DFT results

PBEsol on HSE06 geometries gives Fe on Ga's site next to In on Ga's site in wurtzite GaN in P63mc (charge +1, spin 2, about Cs symmetry, nucleus: Ga with 4 N at 1.93 to 1.99 Å, 3.16 Å from the atom with the most spin, mean of 2 alike) a quadrupole coupling eQVzz/h of ⁶⁹Ga of 15.3 MHz and a net spin on the atom (in its Voronoi cell) of 0.010 electrons.